Calculated properties

| Compound | Symmetry | Method | Result | experiment |
|---|---|---|---|---|
| WMoC | I-4m2 | SevenNet-l3i5 (machine-learned potential) | second-order elastic constant C44 63.18 GPa | - |
| In₃As₂Sb | P3m1 | MACE-MPA-0 (machine-learned potential) | second-order elastic constant C44 15.71 GPa; Voigt-Reuss-Hill Poisson ratio ν_VRH 0.327; estimated Vickers hardness (empirical correlation) 2.724 GPa; speed of sound (longitudinal, polycrystalline) 3.624 km/s; polycrystalline transverse sound velocity 1.837 km/s; Debye characteristic temperature from elastic data 193.3 K | - |
| Cd6S2Se3Te | P3m1 | Stillinger-Weber (force field) | second-order elastic constant C44 28.73 GPa; Voigt-Reuss-Hill Poisson ratio ν_VRH 0.259; speed of sound (longitudinal, polycrystalline) 4.124 km/s; polycrystalline transverse sound velocity 2.353 km/s; Debye characteristic temperature from elastic data 257.4 K | - |
| In₂AlP₃ | I4̄m2 | MACE-MPA-0 (machine-learned potential) | second-order elastic constant C44 47.45 GPa | - |
| DyFePt₄ | P6̄m2 | PET-OMat-S (machine-learned potential) | second-order elastic constant C44 39.66 GPa; Voigt-Reuss-Hill Poisson ratio ν_VRH 0.352; speed of sound (longitudinal, polycrystalline) 3.889 km/s; polycrystalline transverse sound velocity 1.860 km/s; Debye characteristic temperature from elastic data 238.3 K | - |
| ScInAlN₃ | P3m1 | MACE-MPA-0+D3(BJ) (machine-learned potential) | second-order elastic constant C44 111.8 GPa; Voigt-Reuss-Hill Poisson ratio ν_VRH 0.270; speed of sound (longitudinal, polycrystalline) 8.045 km/s; polycrystalline transverse sound velocity 4.519 km/s; Debye characteristic temperature from elastic data 678.9 K | - |
| Mg₂PdAl | F4̄3m | DFT (PBEsol) | second-order elastic constant C44 64.96 GPa; Drude ħω_p (rms average over x, y and z) 6.656 eV; (ρλ)_avg over directions 11.81 10⁻¹⁶ Ω m²; Voigt-Reuss-Hill Poisson ratio ν_VRH 0.354 | - |
| Hg₂ZnS₂Se | P3m1 | Stillinger-Weber (force field) | second-order elastic constant C44 23.88 GPa; Voigt-Reuss-Hill Poisson ratio ν_VRH 0.336; speed of sound (longitudinal, polycrystalline) 3.862 km/s; polycrystalline transverse sound velocity 1.921 km/s; Debye characteristic temperature from elastic data 221.8 K | - |
| HgZnSTe | P3m1 | Stillinger-Weber (force field) | second-order elastic constant C44 21.65 GPa; Voigt-Reuss-Hill Poisson ratio ν_VRH 0.336; speed of sound (longitudinal, polycrystalline) 3.809 km/s; polycrystalline transverse sound velocity 1.893 km/s; Debye characteristic temperature from elastic data 211.8 K | - |
| InGaSeTe | R3m | MACE-MPA-0+D3(BJ) (machine-learned potential) | second-order elastic constant C44 9.87 GPa; Voigt-Reuss-Hill Poisson ratio ν_VRH 0.277 | - |
| Mg₄MnO₅ | R3̄m | MACE-MPA-0 (machine-learned potential) | second-order elastic constant C44 79.21 GPa | - |
| cubic perovskite YAlO₃ | Pm3̄m | r2SCAN meta-GGA | second-order elastic constant C44 164.6 GPa; Voigt-Reuss-Hill Poisson ratio ν_VRH 0.217; speed of sound (longitudinal, polycrystalline) 8.855 km/s; polycrystalline transverse sound velocity 5.321 km/s; Debye characteristic temperature from elastic data 813.9 K | YAlO3 (perovskite structure, Pnma): longitudinal speed of sound 8.12 km/s (polycrystal), transverse speed of sound 4.57 km/s (polycrystal) |